Within r2SCAN+rVV10, the reaction Hf-O + HBr → Hf-Br + H-O of one molecule with one Hf-O bond in amorphous HfSiO4 (at one 1.95 Å bond picked for a low product, with the attacked Hf bonded to 6 O, and the leaving O to 2 Hf at an angle of 107° to the bond, in the product) (remark: a learned potential made the glass; other bonds change too; the molecule splits at another bond first; the attacked bond doesn't fully break) is found to have a separation between the Hf under attack and the departing O of 2.10 angstrom, a distance of the molecule's bromine atom from the attacked hafnium atom of 2.70 angstrom, a separation between the incoming molecule's Br and the transferred H of 4.04 angstrom and a d(O_leaving–H_transferred) of 0.97 angstrom.